Relaxed structures from a DFT study of H on S's site in Ge4Se3S (P-1)

They can include metastable forms and reference structures, such as a clean host or a free molecule. Learned potentials proposed many of the starting structures, and made any amorphous part.

A periodic cell (Ge72HS17Se54, charge -1), relaxed in r2SCAN+rVV10:
144
Lattice="7.2487 8.5952 -10.8559 7.1351 8.7137 10.8612 10.3895 -8.62 10.8881" pbc="T T T"
S 5.509 6.36 -7.052
Se 7.817 9.285 -6.955
Ge 7.9 6.724 -6.751
Ge 10.349 9.719 -6.707
Ge 13.402 4.628 -4.085
Ge 7.533 4.686 -4.146
Ge 12.352 10.412 -4.088
Ge 9.959 7.659 -3.962
Se 10.052 5.082 -3.822
S 12.387 7.988 -3.779
Se 9.077 10.785 -3.775
Se 7.065 5.311 -1.747
Se 4.707 2.226 -1.625
Se 10.565 2.175 -1.614
Se 12.959 5.085 -1.596
Ge 7.03 7.945 -1.576
Se 12.01 10.858 -1.58
Se 9.569 7.962 -1.476
Ge 13.915 1.833 -1.393
Ge 2.184 1.866 -1.414
Ge 8.03 1.888 -1.433
Ge 4.604 4.807 -1.397
Ge 12.834 7.637 -1.411
Ge 11.793 13.399 -1.409
Ge 10.448 4.709 -1.33
Ge 9.516 10.51 -1.287
Ge 11.929 1.031 1.397
Ge 17.799 1.016 1.425
Ge 6.043 1.053 1.361
Ge 10.844 6.813 1.381
Ge 16.737 6.786 1.399
Ge 15.642 12.568 1.365
Ge 8.493 3.917 1.45
Ge 14.378 3.879 1.486
Ge 13.291 9.658 1.466
Se 9.411 0.675 1.647
Se 5.963 3.591 1.632
Se 13.134 12.205 1.649
Se 15.549 15.105 1.625
Se 3.531 0.682 1.651
Se 15.296 0.654 1.702
Se 11.848 3.567 1.674
Se 17.716 3.551 1.7
Se 14.225 6.424 1.674
Se 8.333 6.454 1.655
Se 10.77 9.345 1.682
Se 16.644 9.325 1.674
S 4.107 -2.215 3.819
S 9.959 -2.23 3.818
S 3.043 3.548 3.809
S 8.927 3.544 3.821
Se 5.375 6.489 3.845
S 7.831 9.32 3.786
S 13.732 9.307 3.836
Se 10.152 12.256 3.848
Se 6.454 0.713 3.863
Se 12.321 0.696 3.897
S 14.806 3.523 3.855
Se 17.142 6.442 3.898
Se 11.26 6.473 3.886
Se 16.04 12.244 3.874
Ge 6.498 -1.841 4.14
Ge 8.986 1.116 4.138
Ge 5.433 3.937 4.123
Ge 7.898 6.91 4.14
Ge 12.683 12.65 4.141
Ge 12.361 -1.852 4.174
Ge 14.858 1.082 4.235
Ge 11.311 3.921 4.162
Ge 17.195 3.877 4.203
Ge 13.787 6.88 4.162
Ge 10.199 9.71 4.16
Ge 16.112 9.687 4.166
Ge 18.562 12.668 4.152
Ge 14.416 -1.128 6.607
Ge 10.998 1.798 6.744
Ge 7.585 4.768 6.737
Ge 13.443 4.755 6.749
Ge 11.994 -4.016 6.769
Ge 8.62 -0.994 6.768
Ge 19.325 4.695 6.786
Ge 21.646 7.537 6.771
Ge 9.896 7.577 6.75
Ge 15.763 7.569 6.754
Ge 18.235 10.53 6.764
Ge 12.358 10.556 6.754
H 15.993 -1.094 6.922
Se 8.671 -3.556 7.041
Se 14.487 -3.637 6.997
Se 7.648 2.218 7.021
Se 13.527 2.212 7.019
Se 12.418 7.995 7.027
Se 18.292 7.976 7.037
S 10.999 -0.634 7.08
S 9.965 5.15 7.079
S 15.827 5.149 7.074
S 21.718 5.119 7.109
S 20.617 10.914 7.098
S 14.739 10.958 7.066
Ge 17.122 1.013 7.151
Se 14.015 -0.684 9.133
Se 10.564 2.242 9.246
Se 7.059 5.135 9.229
Se 12.92 5.12 9.242
Se 9.464 8.031 9.246
Se 15.322 8.053 9.244
Se 9.189 -6.436 9.264
Se 11.594 -3.536 9.262
Se 8.114 -0.655 9.257
Se 16.407 2.268 9.287
Se 18.784 5.104 9.26
Se 21.211 8.005 9.262
Ge 11.494 -0.978 9.437
Ge 16.25 4.801 9.432
Ge 9.089 -3.897 9.543
Ge 13.916 1.835 9.512
Ge 8.053 1.884 9.525
Ge 10.401 4.779 9.451
Ge 18.703 7.636 9.541
Ge 6.955 7.666 9.529
Ge 12.816 7.66 9.526
Ge 15.38 -1.798 12.205
Ge 14.261 3.981 12.229
Ge 20.129 3.986 12.232
Ge 12.989 -4.708 12.323
Ge 11.918 1.058 12.32
Ge 17.783 1.06 12.253
Ge 10.832 6.85 12.309
Ge 16.688 6.837 12.313
Ge 22.573 6.835 12.328
Se 12.851 -2.163 12.508
Se 15.267 0.733 12.512
Se 11.753 3.607 12.516
Se 17.622 3.623 12.505
Se 14.159 6.517 12.51
Se 20.049 6.519 12.524
S 12.367 0.7 14.69
Se 14.668 3.634 14.73
Ge 12.423 -1.728 15.003
Ge 14.757 1.08 15.003
Ge 17.191 4.062 14.997
Ge 16.849 1.916 17.635
Se 16.922 -0.63 17.915
S 19.232 2.286 17.963

A periodic cell (Ge72HS17Se54, atomic moments summing to 0.5 μB), relaxed in r2SCAN+rVV10:
144
Lattice="7.2487 8.5952 -10.8559 7.1351 8.7137 10.8612 10.3895 -8.62 10.8881" pbc="T T T"
S 5.528 6.369 -7.064
Se 7.841 9.292 -6.975
Ge 7.914 6.738 -6.765
Ge 7.555 4.638 -4.18
Ge 10.054 7.612 -4.137
Se 10.08 5.055 -3.867
S 12.438 7.975 -3.814
Ge 6.856 7.826 -1.979
Se 7.063 5.255 -1.734
Se 9.44 7.954 -1.674
Se 4.72 2.185 -1.642
Se 10.58 2.183 -1.638
Se 12.977 5.08 -1.626
Se 11.964 10.845 -1.633
Ge 13.931 1.848 -1.411
Ge 2.188 1.855 -1.439
Ge 8.05 1.888 -1.441
Ge 4.597 4.741 -1.39
Ge 10.466 4.718 -1.359
Ge 12.845 7.625 -1.442
Ge 11.783 13.39 -1.437
Ge 9.465 10.478 -1.331
Ge 6.059 1.063 1.346
Ge 10.847 6.825 1.346
Ge 15.657 12.584 1.344
Ge 17.818 1.031 1.405
Ge 11.947 1.05 1.374
Ge 8.495 3.929 1.426
Ge 14.373 3.912 1.446
Ge 16.739 6.804 1.371
Ge 13.301 9.68 1.428
Se 3.55 0.69 1.628
Se 9.434 0.688 1.635
Se 5.967 3.6 1.616
Se 11.846 3.586 1.643
Se 8.338 6.466 1.607
Se 14.224 6.456 1.633
Se 16.652 9.342 1.648
Se 10.769 9.361 1.619
Se 13.146 12.225 1.62
Se 15.571 15.122 1.621
Se 15.31 0.671 1.66
Se 17.723 3.562 1.695
S 4.135 -2.21 3.801
S 10.008 -2.223 3.817
Se 6.471 0.726 3.848
S 3.054 3.563 3.79
S 8.93 3.563 3.796
S 14.796 3.558 3.815
Se 5.383 6.498 3.835
Se 11.263 6.492 3.848
S 7.844 9.333 3.771
S 13.725 9.325 3.8
Se 10.177 12.258 3.828
Se 16.057 12.256 3.85
Se 12.354 0.706 3.878
Se 17.143 6.468 3.876
Ge 6.525 -1.829 4.129
Ge 3.123 1.137 4.121
Ge 8.998 1.138 4.125
Ge 5.44 3.945 4.107
Ge 11.316 3.941 4.131
Ge 7.914 6.906 4.095
Ge 13.79 6.9 4.125
Ge 10.225 9.707 4.108
Ge 16.11 9.699 4.134
Ge 12.704 12.653 4.11
Ge 12.397 -1.846 4.156
Ge 14.881 1.122 4.168
Ge 17.174 3.913 4.184
Ge 6.18 -3.963 6.741
Ge 11.999 -4.011 6.75
Ge 14.648 -1.189 6.661
Ge 8.665 -0.998 6.735
Ge 5.133 1.812 6.723
Ge 11.023 1.8 6.731
Ge 7.588 4.773 6.716
Ge 13.45 4.776 6.74
Ge 9.904 7.579 6.732
Ge 15.77 7.596 6.743
Ge 12.367 10.539 6.73
Ge 18.249 10.545 6.738
Ge 19.323 4.801 6.774
Se 14.509 -3.672 6.997
Se 8.702 -3.554 7.019
Ge 17.055 1.452 7.002
Se 7.655 2.22 7
Se 13.55 2.23 7.008
Se 12.43 7.987 7.009
Se 18.3 7.997 7.025
S 14.755 10.939 7.049
S 11.052 -0.633 7.057
Se 19.43 2.256 7.058
S 9.968 5.154 7.057
S 15.833 5.176 7.07
S 21.711 5.152 7.087
S 20.631 10.922 7.078
H 16.245 -1.29 7.157
Se 14.096 -0.694 9.136
Se 11.613 -3.533 9.243
Se 8.134 -0.653 9.224
Se 10.567 2.246 9.227
Se 7.055 5.126 9.208
Se 12.928 5.118 9.232
Se 9.464 8.026 9.225
Se 15.329 8.061 9.238
Se 9.208 -6.428 9.251
Se 16.429 2.335 9.294
Se 18.794 5.142 9.256
Se 21.219 8.021 9.254
Ge 11.539 -0.986 9.408
Ge 10.402 4.784 9.428
Ge 16.257 4.873 9.439
Ge 9.101 -3.89 9.525
Ge 13.935 1.844 9.492
Ge 8.059 1.882 9.505
Ge 6.954 7.659 9.502
Ge 12.822 7.659 9.512
Ge 18.71 7.67 9.53
Ge 15.374 -1.788 12.218
Ge 14.281 3.996 12.22
Ge 20.156 3.992 12.219
Ge 12.996 -4.7 12.311
Ge 11.931 1.073 12.304
Ge 17.789 1.075 12.287
Ge 10.852 6.863 12.292
Ge 16.714 6.857 12.309
Ge 22.59 6.85 12.31
Se 12.859 -2.152 12.491
Se 15.263 0.75 12.512
Se 11.772 3.622 12.494
Se 17.65 3.62 12.508
Se 14.187 6.534 12.503
Se 20.07 6.529 12.522
S 12.36 0.717 14.676
Se 14.686 3.654 14.721
Ge 12.425 -1.71 14.986
Ge 14.747 1.099 15
Ge 11.338 4.075 14.984
Ge 17.212 4.064 14.998
Ge 14.407 -1.022 17.619
Ge 16.857 1.922 17.622
Se 16.932 -0.624 17.891
S 19.238 2.292 17.94

A periodic cell (Ge32HS7Se24, charge +1), relaxed in r2SCAN+rVV10 with forces of up to 0.13 eV/Å left:
64
Lattice="-11.7588 0.0165 -0.0215 3.5389 -2.9523 -10.8487 -3.7098 -11.5476 0.0072" pbc="T T T"
Ge -11.774 -13.439 -9.529
Ge -5.888 -13.437 -9.524
Ge -3.459 -10.562 -9.465
Ge -6.951 -7.662 -9.534
Ge -1.082 -7.652 -9.543
Ge -4.519 -4.779 -9.457
Ge -9.306 -10.556 -9.442
Ge 1.342 -4.796 -9.432
Se -9.455 -8.023 -9.255
Se -3.587 -8.014 -9.27
Se -7.043 -5.127 -9.256
Se -8.396 -13.799 -9.231
Se -2.518 -13.816 -9.232
Se -5.969 -10.906 -9.21
Se -0.078 -10.92 -9.228
Se -1.182 -5.137 -9.234
S -8.892 -10.897 -7.071
S -3.006 -10.906 -7.09
S -9.941 -5.135 -7.086
S -4.088 -5.143 -7.078
Se -6.531 -7.98 -7.018
Se -0.639 -7.997 -7.023
Se -7.652 -2.215 -7.026
Se -1.753 -2.221 -7.024
Ge -0.63 -10.526 -6.789
Ge -4.009 -7.57 -6.76
Ge -9.867 -7.547 -6.76
Ge -7.55 -4.758 -6.794
Ge -8.853 -13.315 -6.729
Ge -2.933 -13.335 -6.722
Ge -6.505 -10.527 -6.723
Ge -1.7 -4.769 -6.748
Ge -5.405 -4.021 -4.288
Ge -12.869 -11.988 -4.212
Ge -4.356 -9.8 -4.156
Ge -7.866 -6.916 -4.167
Ge -1.921 -6.941 -4.201
Ge -3.171 -1.2 -4.19
Ge -10.203 -9.578 -4.148
Se -10.366 -12.102 -3.911
Se -5.352 -6.535 -3.87
Ge -10.91 -3.895 -3.885
Se -4.382 -12.33 -3.829
S -1.9 -9.484 -3.775
S -7.814 -9.318 -3.821
Se -11.198 -6.409 -3.816
S -3.036 -3.618 -3.841
H -9.349 -3.942 -3.059
Se -6.114 -3.548 -1.837
Se -4.87 -9.39 -1.67
Se -2.427 -6.533 -1.695
Se -9.491 -0.715 -1.684
Se -3.659 -0.719 -1.701
Se -10.742 -9.337 -1.635
Se -8.318 -6.507 -1.632
Se -11.904 -3.555 -1.588
Ge -2.656 -3.992 -1.465
Ge -7.404 -9.734 -1.44
Ge -4.934 -6.863 -1.367
Ge -8.546 -4.044 -1.361
Ge -6.18 -1.038 -1.423
Ge -13.252 -9.72 -1.344
Ge -10.824 -6.833 -1.287
Ge -0.249 -1.033 -1.31

A periodic cell (Ge72HS17Se54, charge -1), relaxed in r2SCAN+rVV10:
144
Lattice="7.2487 8.5952 -10.8559 7.1351 8.7137 10.8612 10.3895 -8.62 10.8881" pbc="T T T"
S 5.509 6.361 -7.066
Se 7.825 9.295 -6.962
Ge 7.894 6.733 -6.754
Ge 10.356 9.726 -6.725
Ge 7.528 4.69 -4.156
Ge 13.402 4.644 -4.089
Ge 9.972 7.67 -3.984
Se 10.047 5.092 -3.835
S 12.398 8.004 -3.794
Se 9.065 10.79 -3.779
Se 7.054 5.341 -1.761
Se 4.72 2.229 -1.643
Se 10.568 2.178 -1.645
Se 12.948 5.101 -1.61
Ge 7.037 7.966 -1.584
Se 12.011 10.871 -1.594
Se 9.583 7.972 -1.507
Ge 13.915 1.842 -1.403
Ge 2.193 1.875 -1.428
Ge 8.032 1.895 -1.44
Ge 4.608 4.817 -1.407
Ge 12.833 7.649 -1.435
Ge 11.798 13.409 -1.422
Ge 10.44 4.715 -1.349
Ge 9.522 10.519 -1.299
Ge 15.647 12.579 1.35
Ge 11.936 1.031 1.397
Ge 17.801 1.021 1.421
Ge 6.051 1.061 1.357
Ge 8.494 3.925 1.442
Ge 10.844 6.818 1.37
Ge 16.746 6.788 1.395
Ge 14.381 3.883 1.481
Ge 13.295 9.671 1.454
Se 3.542 0.689 1.64
Se 9.42 0.682 1.635
Se 5.963 3.6 1.633
Se 8.338 6.458 1.641
Se 13.143 12.214 1.631
Se 15.545 15.118 1.626
Se 15.303 0.657 1.698
Se 11.849 3.57 1.676
Se 17.713 3.558 1.7
Se 14.233 6.427 1.653
Se 16.648 9.332 1.674
Se 10.776 9.355 1.684
S 4.108 -2.209 3.799
S 9.957 -2.226 3.808
S 8.925 3.55 3.809
S 14.806 3.528 3.847
S 3.049 3.556 3.79
Se 5.382 6.5 3.831
S 7.831 9.321 3.778
S 13.733 9.311 3.817
Se 10.156 12.259 3.835
Se 6.461 0.72 3.854
Se 12.318 0.698 3.895
Se 11.266 6.481 3.871
Se 17.15 6.455 3.891
Se 16.045 12.254 3.853
Ge 6.496 -1.834 4.134
Ge 8.992 1.12 4.123
Ge 5.432 3.95 4.117
Ge 7.904 6.909 4.122
Ge 13.795 6.88 4.138
Ge 12.686 12.646 4.123
Ge 18.566 12.671 4.133
Ge 12.356 -1.851 4.178
Ge 14.853 1.081 4.231
Ge 11.306 3.93 4.154
Ge 17.189 3.888 4.198
Ge 10.195 9.712 4.155
Ge 16.11 9.698 4.154
Ge 14.455 -1.141 6.569
Ge 8.63 -0.984 6.749
Ge 11.007 1.813 6.731
Ge 7.595 4.777 6.72
Ge 13.452 4.769 6.735
Ge 9.896 7.593 6.749
Ge 18.244 10.541 6.745
Ge 12.366 10.565 6.74
Ge 11.988 -4.004 6.766
Ge 5.111 1.837 6.757
Ge 19.33 4.703 6.774
Ge 15.758 7.604 6.76
Ge 21.643 7.555 6.771
H 16.029 -1.139 6.9
Se 14.478 -3.641 6.99
Se 8.669 -3.543 7.037
Se 7.648 2.229 7.015
Se 13.528 2.224 7.011
Se 12.418 8.003 7.019
Se 18.289 7.993 7.03
S 11.006 -0.623 7.063
S 21.718 5.135 7.102
S 9.97 5.163 7.07
S 15.827 5.181 7.072
S 20.62 10.927 7.093
S 14.743 10.957 7.058
Ge 17.114 1.038 7.157
Se 14.03 -0.684 9.086
Se 9.192 -6.427 9.248
Se 8.126 -0.649 9.232
Se 10.559 2.252 9.227
Se 7.064 5.143 9.207
Se 12.927 5.126 9.223
Se 18.789 5.114 9.238
Se 9.459 8.044 9.241
Se 15.31 8.074 9.246
Se 11.587 -3.521 9.254
Se 16.399 2.282 9.305
Se 21.201 8.017 9.258
Ge 11.503 -0.967 9.412
Ge 10.406 4.786 9.438
Ge 16.252 4.808 9.426
Ge 9.088 -3.886 9.534
Ge 13.915 1.836 9.498
Ge 8.053 1.891 9.511
Ge 18.695 7.646 9.528
Ge 6.954 7.674 9.515
Ge 12.812 7.667 9.515
Ge 15.384 -1.787 12.194
Ge 17.785 1.066 12.25
Ge 14.269 3.988 12.224
Ge 20.134 3.994 12.227
Ge 12.987 -4.697 12.309
Ge 11.923 1.068 12.308
Ge 16.69 6.846 12.308
Ge 22.574 6.845 12.319
Ge 10.832 6.862 12.294
Se 12.855 -2.154 12.486
Se 15.268 0.743 12.518
Se 11.761 3.614 12.502
Se 17.631 3.627 12.496
Se 14.158 6.529 12.512
Se 20.05 6.53 12.53
S 12.365 0.706 14.674
Se 14.674 3.639 14.722
Ge 12.43 -1.725 14.982
Ge 14.749 1.088 15
Ge 17.196 4.061 14.984
Ge 16.853 1.924 17.623
Se 16.918 -0.619 17.904
S 19.229 2.297 17.956

A periodic cell (Ge32HS7Se24, charge -1), relaxed in r2SCAN+rVV10 with forces of up to 0.26 eV/Å left:
64
Lattice="-11.7588 0.0165 -0.0215 3.5389 -2.9523 -10.8487 -3.7098 -11.5476 0.0072" pbc="T T T"
Ge -11.76 -13.436 -9.551
Ge -6.94 -7.677 -9.613
Ge -5.845 -13.461 -9.503
Ge -9.328 -10.567 -9.473
Ge -1.072 -7.672 -9.529
Ge -4.481 -4.838 -9.491
Ge -3.415 -10.592 -9.4
Ge 1.376 -4.804 -9.448
Se -7.013 -5.147 -9.276
Se -8.351 -13.843 -9.241
Se -2.485 -13.833 -9.179
Se -5.938 -10.937 -9.183
Se -0.085 -10.929 -9.23
Se -3.569 -8.056 -9.218
Se -9.457 -8.037 -9.247
Se -1.149 -5.14 -9.245
S -8.873 -10.929 -7.097
Se -6.533 -7.99 -7.056
S -9.912 -5.155 -7.094
S -4.055 -5.169 -7.088
S -2.973 -10.927 -7.027
Se -0.641 -7.974 -7.028
Se -7.594 -2.245 -7.05
Se -1.718 -2.247 -7.005
Ge -7.517 -4.8 -6.793
Ge -8.79 -13.349 -6.743
Ge -12.346 -10.517 -6.73
Ge -6.503 -10.523 -6.713
Ge -9.876 -7.558 -6.739
Ge -4.02 -7.577 -6.719
Ge -1.658 -4.8 -6.735
Ge 0.812 -1.801 -6.632
Ge -12.694 -12.534 -4.261
Ge -5.481 -3.977 -4.215
Ge -3.136 -1.176 -4.175
Ge -4.395 -9.755 -4.139
Ge -10.277 -9.683 -4.139
Ge -2.014 -6.909 -4.131
Ge -7.995 -6.864 -4.001
Se -10.199 -12.208 -3.909
S -3.08 -3.592 -3.852
H -8.747 -2.561 -3.922
Se -4.339 -12.304 -3.842
S -7.897 -9.315 -3.825
S -2.018 -9.314 -3.783
Se -11.256 -6.567 -3.806
Se -5.441 -6.513 -3.849
Ge -10.48 -4.074 -3.795
Se -6.186 -3.625 -1.814
Se -4.936 -9.364 -1.652
Se -11.885 -3.578 -1.665
Se -9.472 -0.669 -1.737
Se -3.622 -0.724 -1.682
Se -10.796 -9.442 -1.627
Se -2.497 -6.44 -1.644
Ge -8.779 -4.077 -1.612
Ge -7.461 -9.734 -1.461
Se -8.364 -6.569 -1.51
Ge -2.65 -3.904 -1.499
Ge -13.338 -9.71 -1.442
Ge -4.996 -6.826 -1.352
Ge -6.15 -1.117 -1.43
Ge -10.885 -6.944 -1.317
Ge -0.188 -1.089 -1.345

A periodic cell (Ge32HS7Se24, atomic moments summing to 0.5 μB), relaxed in r2SCAN+rVV10:
64
Lattice="-11.7588 0.0165 -0.0215 3.5389 -2.9523 -10.8487 -3.7098 -11.5476 0.0072" pbc="T T T"
Ge -11.788 -13.405 -9.56
Ge -5.906 -13.42 -9.534
Ge -6.983 -7.666 -9.529
Ge -1.089 -7.647 -9.523
Ge -4.514 -4.776 -9.459
Ge -9.362 -10.559 -9.443
Ge -3.469 -10.551 -9.446
Ge 1.349 -4.782 -9.444
Se -8.406 -13.8 -9.252
Se -2.527 -13.798 -9.25
Se -3.604 -8.005 -9.252
Se -7.04 -5.124 -9.256
Se -5.989 -10.894 -9.219
Se -0.112 -10.911 -9.18
Se -9.484 -8.019 -9.223
Se -1.175 -5.118 -9.249
S -8.898 -10.913 -7.071
S -3.051 -10.897 -7.067
S -9.943 -5.113 -7.087
S -4.082 -5.133 -7.076
Se -7.636 -2.228 -7.055
Se -6.553 -7.976 -7.016
Se -0.688 -7.949 -7.009
Se -1.758 -2.204 -7.04
Ge -7.553 -4.765 -6.79
Ge -1.687 -4.765 -6.752
Ge -8.835 -13.328 -6.734
Ge -2.947 -13.319 -6.736
Ge -6.517 -10.531 -6.722
Ge -4.028 -7.553 -6.735
Ge -9.928 -7.521 -6.718
Ge -0.685 -10.531 -6.642
Ge -12.769 -12.631 -4.296
Ge -5.409 -4.005 -4.253
Ge -10.282 -9.692 -4.169
Ge -4.396 -9.737 -4.155
Ge -2.03 -6.887 -4.157
Ge -3.133 -1.176 -4.203
Ge -7.911 -6.93 -4.147
Se -10.276 -12.225 -3.915
Se -5.381 -6.532 -3.859
Se -11.251 -6.426 -3.861
Ge -10.795 -3.874 -3.897
Se -4.347 -12.282 -3.835
S -7.883 -9.332 -3.833
S -2.008 -9.313 -3.819
S -3.036 -3.598 -3.839
H -9.293 -4.07 -3.011
Se -6.066 -3.597 -1.786
Se -9.477 -0.657 -1.78
Se -10.81 -9.359 -1.673
Se -4.921 -9.362 -1.659
Se -3.632 -0.711 -1.707
Se -8.342 -6.551 -1.61
Se -2.466 -6.453 -1.643
Se -11.862 -3.525 -1.622
Ge -13.337 -9.677 -1.468
Ge -2.635 -3.919 -1.46
Ge -7.446 -9.73 -1.449
Ge -10.871 -6.853 -1.362
Ge -6.148 -1.074 -1.428
Ge -4.968 -6.836 -1.341
Ge -8.52 -4.082 -1.332
Ge -0.185 -1.008 -1.33

A periodic cell (Ge32HS7Se24, atomic moments summing to 0.5 μB), relaxed in r2SCAN+rVV10:
64
Lattice="-11.7588 0.0165 -0.0215 3.5389 -2.9523 -10.8487 -3.7098 -11.5476 0.0072" pbc="T T T"
Ge -11.783 -13.472 -9.524
Ge -5.918 -13.452 -9.53
Ge -6.975 -7.706 -9.537
Ge -1.1 -7.671 -9.521
Ge -9.334 -10.607 -9.443
Ge -3.467 -10.587 -9.433
Ge -4.536 -4.811 -9.426
Ge 1.318 -4.832 -9.43
Se -8.413 -13.822 -9.217
Se -2.527 -13.84 -9.237
Se -0.095 -10.96 -9.201
Se -5.989 -10.92 -9.227
Se -9.471 -8.07 -9.243
Se -3.606 -8.046 -9.221
Se -7.066 -5.176 -9.249
Se -1.186 -5.16 -9.163
S -8.902 -10.955 -7.062
S -3.018 -10.936 -7.068
S -9.953 -5.177 -7.086
Se -6.56 -8.008 -7.025
Se -0.672 -8.044 -7.016
S -4.127 -5.149 -7.043
Se -7.656 -2.268 -7.018
Se -1.774 -2.21 -7.025
Ge -7.564 -4.813 -6.777
Ge -2.951 -13.359 -6.738
Ge -6.517 -10.56 -6.726
Ge -0.62 -10.581 -6.714
Ge -9.918 -7.585 -6.734
Ge -4.041 -7.561 -6.714
Ge -5.138 -1.822 -6.712
Ge -1.721 -4.731 -6.643
Ge -10.294 -9.793 -4.166
Ge -2.071 -6.974 -4.17
Ge -7.916 -6.94 -4.246
Ge 0.32 -3.935 -4.196
Ge -4.391 -9.766 -4.15
Ge -5.493 -3.963 -4.081
Ge -3.168 -1.158 -4.147
Se -11.339 -6.468 -3.911
Ge -9.027 -1.743 -3.921
Se -10.259 -12.34 -3.835
Se -4.347 -12.301 -3.829
S -2.003 -9.397 -3.817
S -7.894 -9.35 -3.833
Se -5.411 -6.518 -3.843
S -3.117 -3.584 -3.803
H -8.512 -3.187 -3.024
Se -8.396 -6.357 -1.765
Se -4.917 -9.379 -1.659
Se -10.804 -9.329 -1.689
Se -11.883 -3.593 -1.731
Se -2.495 -6.497 -1.65
Se -5.917 -3.584 -1.564
Se -9.501 -0.727 -1.638
Se -3.581 -0.668 -1.647
Ge -13.315 -9.702 -1.481
Ge -7.439 -9.68 -1.459
Ge -10.884 -6.772 -1.419
Ge -2.64 -3.966 -1.419
Ge -6.067 -1.038 -1.351
Ge -4.994 -6.861 -1.338
Ge -8.4 -3.86 -1.327
Ge -0.244 -1.1 -1.322

A periodic cell (Ge32HS7Se24, charge +1), relaxed in HSE06:
64
Lattice="-11.7588 0.0165 -0.0215 3.5389 -2.9523 -10.8487 -3.7098 -11.5476 0.0072" pbc="T T T"
Ge -5.906 -13.412 -9.55
Ge -11.77 -13.43 -9.52
Ge -9.326 -10.581 -9.451
Ge -6.95 -7.673 -9.534
Ge -1.087 -7.677 -9.522
Ge -4.512 -4.782 -9.458
Ge -3.45 -10.586 -9.439
Ge 1.369 -4.79 -9.429
Se -3.591 -8.039 -9.259
Se -8.394 -13.801 -9.236
Se -2.507 -13.813 -9.221
Se -5.974 -10.891 -9.239
Se -0.087 -10.921 -9.198
Se -9.448 -8.034 -9.246
Se -7.025 -5.143 -9.248
Se -1.151 -5.142 -9.219
S -8.885 -10.932 -7.086
S -3.009 -10.933 -7.082
S -4.074 -5.16 -7.076
S -9.938 -5.145 -7.092
Se -6.54 -8 -7.033
Se -0.679 -8.005 -7.032
Se -7.636 -2.239 -7.021
Se -1.766 -2.21 -7.049
Ge -6.504 -10.551 -6.753
Ge -4.008 -7.582 -6.76
Ge -9.922 -7.547 -6.76
Ge -7.561 -4.772 -6.798
Ge -1.719 -4.739 -6.787
Ge -8.82 -13.341 -6.741
Ge -2.947 -13.348 -6.726
Ge -0.629 -10.549 -6.726
Ge -7.871 -6.985 -4.312
Ge -10.277 -9.75 -4.158
Ge -5.318 -4.054 -4.191
Ge -0.261 -3.97 -4.202
Ge -3.038 -1.184 -4.153
Ge -4.396 -9.737 -4.124
Ge -2.181 -6.998 -4.139
Se -11.47 -6.385 -3.909
Ge -8.914 -1.481 -3.906
Se -10.209 -12.3 -3.812
Se -4.276 -12.258 -3.812
S -7.881 -9.366 -3.831
S -2.021 -9.374 -3.784
Se -5.368 -6.552 -3.846
S -2.859 -3.636 -3.759
H -8.568 -3.056 -3.119
Se -8.427 -6.304 -1.862
Se -10.791 -9.26 -1.697
Se -11.741 -3.566 -1.696
Se -5.82 -3.602 -1.695
Se -3.514 -0.681 -1.666
Se -4.913 -9.369 -1.639
Se -2.493 -6.514 -1.608
Se -9.428 -0.644 -1.578
Ge -7.425 -9.691 -1.456
Ge -13.294 -9.634 -1.443
Ge -10.899 -6.708 -1.424
Ge -8.324 -3.821 -1.427
Ge -5.002 -6.848 -1.308
Ge -2.5 -4 -1.305
Ge -5.975 -1.077 -1.341
Ge -0.162 -1.055 -1.305

A periodic cell (Ge32HS7Se24, net moment 1 μB), relaxed in HSE06:
64
Lattice="-11.7588 0.0165 -0.0215 3.5389 -2.9523 -10.8487 -3.7098 -11.5476 0.0072" pbc="T T T"
Ge -11.754 -13.42 -9.483
Ge -5.868 -13.416 -9.482
Ge -6.955 -7.656 -9.52
Ge -1.105 -7.65 -9.515
Ge -9.32 -10.562 -9.423
Ge -3.433 -10.55 -9.393
Ge -4.513 -4.78 -9.42
Ge 1.354 -4.783 -9.412
Se -8.364 -13.793 -9.189
Se -2.489 -13.802 -9.174
Se -5.952 -10.887 -9.198
Se -0.078 -10.911 -9.158
Se -9.455 -8.026 -9.226
Se -3.596 -8.018 -9.206
Se -7.04 -5.122 -9.229
Se -1.166 -5.121 -9.215
S -8.867 -10.918 -7.062
S -9.934 -5.149 -7.066
S -4.095 -5.136 -7.055
S -2.999 -10.914 -7.036
Se -6.545 -7.977 -7.012
Se -0.667 -7.992 -7.012
Se -7.615 -2.228 -6.987
Se -1.74 -2.208 -6.986
Ge -7.548 -4.773 -6.766
Ge -8.802 -13.327 -6.7
Ge -2.93 -13.335 -6.663
Ge -6.491 -10.519 -6.718
Ge -0.624 -10.528 -6.68
Ge -9.905 -7.557 -6.735
Ge -4.022 -7.547 -6.719
Ge -1.703 -4.756 -6.72
Ge -7.893 -6.906 -4.211
Ge -11.295 -4.078 -4.2
Ge -10.247 -9.671 -4.088
Ge -4.369 -9.732 -4.099
Ge -2.103 -6.943 -4.127
Ge -5.411 -3.917 -4.094
Ge -3.064 -1.138 -4.125
Se -11.367 -6.558 -3.87
Ge -8.798 -1.442 -3.89
Se -4.258 -12.257 -3.812
Se -10.136 -12.204 -3.784
S -7.861 -9.294 -3.782
S -1.997 -9.332 -3.764
Se -5.396 -6.465 -3.82
H -9.7 -4.152 -3.755
S -3.033 -3.551 -3.779
Ge -8.602 -3.676 -2.008
Se -8.414 -6.22 -1.776
Se -11.78 -3.584 -1.714
Se -10.757 -9.281 -1.611
Se -4.886 -9.339 -1.617
Se -2.493 -6.441 -1.619
Se -6.016 -3.542 -1.635
Se -9.415 -0.583 -1.573
Se -3.511 -0.639 -1.627
Ge -7.399 -9.655 -1.42
Ge -13.285 -9.587 -1.42
Ge -10.862 -6.734 -1.378
Ge -2.575 -3.906 -1.428
Ge -4.99 -6.812 -1.315
Ge -0.143 -1.07 -1.327
Ge -5.992 -1.033 -1.29
